Calculated properties

trigonal Ge2Ga2S5 [P-3m1] by OFR2 -> average DOS within approximately ±0.2 eV of the Fermi level 0.108 states/eV per atom
tetragonal Ag-Au compound Ag5Au3 [P4/mmm] by PBEsol -> average DOS within approximately ±0.2 eV of the Fermi level 0.248 states/eV per atom